Computed values

| crystal | symmetry | theory | bulk modulus [GPa] |
|---|---|---|---|
| Pt$_3$IrSi$_2$ | P$\bar{4}$m2 | PET-MAD-S 1.6 (machine-learned potential) | 214 |
| Y$_3$Ru$_2$Pt | P4/mmm | PBEsol | 127 |